Calculated properties

DFT-HSE06 run on diamond cubic Si, nearest-neighbor O_i–In_Si pair, charge 0, spin 1/2, about Cs symmetry, nucleus: Si with 4 Si at 2.35 to 2.36 Å, 5.82 Å from the atom with the most spin (remark: the isotropic part lacks core polarization) finished: isotropic ²⁹Si hyperfine coupling a = -18.1 MHz, axial ²⁹Si hyperfine coupling b (A∥ = a + 2b) = -5.18 MHz
DD-PBE0 on HSE06 geometries run on 4H-SiC, Fe_i, 4H polytype, charge +1, spin 3/2, about C3v symmetry, nucleus: Si with 4 C at 1.88 to 1.90 Å, 3.87 Å from the atom with the most spin, mean of 3 alike (remark: the isotropic part lacks core polarization) finished: isotropic ²⁹Si hyperfine coupling a = -6.03 MHz, axial ²⁹Si hyperfine coupling b (A∥ = a + 2b) = -0.59 MHz